Computed values

* 4H-SiC [P63mc], Cd on Si's site, 4H polytype, hexagonal (h) Si site, charge +1, 3 unpaired electrons, no free-carrier scattering, 1e20 defects/cm³, averaged over directions: r2SCAN + T-matrix and Boltzmann transport (remark: this method missed its lab check on dopants that give free carriers; the defect's scattering is probably a little low; leaves out scattering by the defect's spin or reorientation) reduction of the lattice thermal conductivity at 300 K 64 %, added thermal resistivity at 300 K 4.1 m K/kW
* w-AlN, Co$_{i}$ defect, q = -1, defect density 1×10²⁰ cm⁻³, without phonon-carrier scattering, orientational average: HSE06 (partly with r2SCAN force constants) + T-matrix and Boltzmann transport (remark: the same calculation in r2SCAN missed its lab check on dopants that give free carriers; the defect's scattering is probably a little low; from a small supercell, whose images affect the defect strongly) reduction of the lattice thermal conductivity at 300 K 59 %, added thermal resistivity at 300 K 4.3 m K/kW